Simulation summary

| Formula | Symmetry | Case | Functional | Remark | Surface energy γ [J/m²] |
|---|---|---|---|---|---|
| AgCu₂AlGeS₅(1 1 0) slab | Cc | - | DFT-r2SCAN | may be polar | 0.5 |
| Rb₂GaAlSn₄(1 0 1) slab | I4̄2d | - | DFT-r2SCAN | perhaps lowered by a distortion | 0.4 |
| TaBeB(101̄3) slab | P6₃/mmc | - | DFT-r2SCAN | - | 3.7 |
| BiOF2 | P-1 | (121) surface | r2SCAN+rVV10 | may be polar | 0.5 |
| Mg₂Ti₆Zn(0 0 1) slab | I4/mmm | - | r2SCAN+rVV10 | - | 1.5 |
| Gd₂CoIrB₄(1 0 1) slab | P2₁/m | - | r2SCAN+rVV10 | - | 1.9 |
| Sr2AgHg2V3O12 | I41/acd | (100) surface | DFT-r2SCAN | - | 0.7 |
| LiBaYMg2Ag2Sb4 | P21/m | (101) surface | DFT-r2SCAN | - | 0.4 |
| Na₄MgN(1 0 3) slab | P4/nmm | - | DFT-r2SCAN | - | 0.3 |
| LiPtSe(3 1 1) slab | F4̄3m | - | r2SCAN+rVV10 | - | 0.1 |
| beta-gallium(III) selenide(0 2 1) slab | - | - | DFT-r2SCAN | - | 0.5 |
| Hf₄SbN₄Br₂(0001) slab | R3̄m | - | r2SCAN+rVV10 | - | 0.1 |